aqueous-phase attack of the HF2⁻ ion that cleaves the Si–N bond of Si(NHSiH3)F2-NHSiH3 (a cluster representing silicon nitride), 3 additional explicit water molecules, 1 M etchant, associative mechanism / ωB97M-V/C-PCM//B3LYP-D4 (remark: this method missed its lab check) / ΔG(separated reactants → reactant complex) at 25 °C: 27.7 kJ mol⁻¹ / ΔG_TS1 relative to the sum of the isolated reactants (Si–F bond making, T = 25 °C): 35.7 kJ mol⁻¹ / ΔG for forming the first intermediate, an adduct, from the separate reactants at 25 °C: -0.1 kJ mol⁻¹ / TS2 free energy vs. free reactants (2 H transfers, 25 °C): 24.8 kJ mol⁻¹ / ΔG of the second intermediate vs. separated reactants (adduct, 25 °C): 12.0 kJ mol⁻¹ / free energy of the Si–F bond-forming transition state TS3 relative to the isolated reactants at 25 °C: 30.1 kJ mol⁻¹